Calculated properties

monoclinic Ba8Zn4N4SbAs2P (Cm, monoclinic)
functional: HSE06
energy of mixing from Ba4Zn2N2AsP and Ba4Zn2N2SbAs in the Pm structure: 0.293 meV/atom